Computed values

KHgI3 in Pm-3m by r²SCAN -> ρ_calc 4.813 g/cm^3, mean nearest-neighbour distance 3.239 Å, a 5.982 Å, ⟨d⟩ from the Hg site to its 6 NNs 2.991 Å
BaHfIr6Si4 in P6/mmm, No. 191 by GGA-PBEsol -> ρ_calc 13.43 g/cm^3, mean nearest-neighbour distance 2.540 Å, a 5.537 Å, cell parameter along the c axis 7.366 Å, ⟨d⟩ from the Hf site to its 20 NNs 3.301 Å
ordered Hf0.5Ti0.5WMo in Imm2, No. 44 by GGA-PBEsol -> ρ_calc 12.64 g/cm^3, mean nearest-neighbour distance 2.774 Å, a 5.232 Å, lattice constant b 5.299 Å, cell parameter along the c axis 7.447 Å, ⟨d⟩ from the Ti site to its 16 NNs 3.121 Å
bcc Na by GGA-PBE -> ρ_calc 1.029 g/cm^3, mean nearest-neighbour distance 3.639 Å, a 4.202 Å, ⟨d⟩ from the Na site to its 8 NNs 3.639 Å; vs experiment: density 0.97 g/cm³ (β, bcc, 293 K), a = 4.291 Å (bcc)